HSE06 gives Ta substituting for Nb in Nb2WCo9 [P4/mmm] (1 in 8) a substitution energy of -0.37 eV. r2SCAN-L gives Bi substituting for Se (next to 1 Se) in AsSe2 [C2/m] (1 in 24) (remark: doubtful: it includes the strain energy of another functional's geometry) a substitution energy of 0.40 eV. PBEsol predicts that platinum on the niobium site in Ba3SrNb2O9 [P-3m1] (on 1 of 4 sublattice sites) has a substitution energy of 8.46 eV. PBEsol gives indium on the zinc site in Mn3Pd4Zn [I4/mmm] (on 1 of 4 sublattice sites) a substitution energy of 0.14 eV. PET-MAD-S 1.6 (machine-learned potential) predicts that gold on the copper site in HgBa2CuO4 [P4/mmm] (on 1 of 4 sublattice sites) has a substitution energy of 1.86 eV. SevenNet-0 (machine-learned potential) gives bromine on the tellurium site (site 1 of 2) in Y6PtTe3S2 [C2/m] (on 1 of 12 sublattice sites) a substitution energy of 0.37 eV. PBEsol gives P substituting for Se in Zr3Zn4Se [I4/mcm] (1 in 4) a substitution energy of -0.42 eV. BLYP predicts that indium on the zinc site in Sr2ZnNSb [P2_1/m] (on 1 of 8 sublattice sites) (remark: doubtful: it includes the strain energy of another functional's geometry) has a substitution energy of 1.35 eV.